{"compound": "LiCdSeH", "space_group": "R-3m", "system": "using the LiZnSeH cell parameters", "method": "r2SCAN", "average electron effective mass [m_0]": 0.41}